Calculated properties

interfacial N at coincident Rh(111)/TiN(001) (one solute atom per 1.00 nm², with TiN strained 2.4% and -0.8% to fit a 16:11 surface-cell match at 4.3° rotation) was studied in r2SCAN (remark: not checked against measurements; an idealized interface, with no sites tried inside the TiN), where its segregation energy from an interstitial site in bulk Rh (negative if bound) (most stable site) equals -1.18 eV.